BF₄Rb (Cmcm, #63); DFT (r2SCAN); calculated least direct gap: 8.47 eV
Cu₂Se₂TeZr (C2/m, #12); DFT (r2SCAN); electron density of states mass: 0.81 m_e; effective density of conduction states at 300 K: 1.8e+19 per cm³; distance to the next conduction band: 0.52 eV; hole mass: 0.47 m_e; hole density of states mass: 0.63 m_e; effective density of valence states at 300 K: 1.2e+19 per cm³
SrIr2In9 (P6/mmm), 193Ir Mössbauer spectrum; DFT (r2SCAN); isomer shift against Ir metal (Ir): -0.51 mm/s
As₂Sc₅Te₂ (Cmce, #64); DFT (r2SCAN); field gradient Vzz (As): -1.22 ×10²¹ V/m²; field gradient's asymmetry (As): 0.23; quadrupole coupling size (As): 9.20 MHz; highest NQR line (As): 4.64 MHz; field gradient Vzz (Te): -2.19 ×10²¹ V/m²; field gradient's asymmetry (Te): 0.23
CdKN₃O₆ (R3, #146); DFT (r2SCAN); distance to the next valence band: 0.00 eV
CoMnTi₄ (P4/mmm, #123); DFT (r2SCAN); calculated band gap: 0.00 eV
I₃P (P6₃, #173); DFT (r2SCAN); r2SCAN gap without the coupling: 2.18 eV
Mg₅Sn₆ (C2/m, #12); DFT (r2SCAN); formation energy: -0.04 eV/atom
BrFe₂I₅ (P1, #1); r2SCAN+U+rVV10; mean Bader basin volume (Fe): 14.1 Å³; mean Bader basin volume (I): 47.2 Å³; mean Bader basin volume (Br): 41.2 Å³
BiCa₂O₆Y (R3̄, #148); DFT (r2SCAN); hole mass (in the ab plane): 2.2 m_e; hole mass (along c): 3.5 m_e
Hf4Ru5In (P4/mmm); DFT (r2SCAN); interband ε2 (0.5 eV): 21; interband ε2 (0.75 eV): 12; interband ε2 (1 eV): 14; interband ε2 (1.25 eV): 19; interband ε2 (1.5 eV): 21; interband ε2 (2 eV): 20
zinc-blende GaN (F4̄3m, #216); DFT (r2SCAN); mean Bader basin volume (Ga): 9.3 Å³; mean Bader basin volume (N): 13.5 Å³
Cl₈O₂Se₂Sn (C2/c, #15); r2SCAN+rVV10; electrons per atom (filled shells, Sn 5s): 0.9; band centre from the valence band top (filled shells, Sn 5s): -7.72 eV; electrons per atom (filled shells, Sn 5p): 1.0; band centre from the valence band top (filled shells, Sn 5p): -3.32 eV; electrons per atom (filled shells, O 2p): 4.8; band centre from the valence band top (filled shells, O 2p): -2.94 eV
FeSi₂Ti (Pbam, #55); DFT (r2SCAN); elastic constant (C11): 308 GPa; elastic constant (C12): 79.5 GPa; elastic constant (C13): 69.1 GPa; elastic constant (C22): 336 GPa; elastic constant (C23): 104 GPa; elastic constant (C33): 350 GPa
CaLa5Se6 (C2/m); r2SCAN+rVV10; interband ε2 (3 eV): 1.3; interband ε2 (5 eV): 7.5
Ag₂ORb₆ (P6₃mc, #186); DFT (r2SCAN); resistivity times mean free path along worst axis: 69.2 ×10⁻¹⁶ Ω m²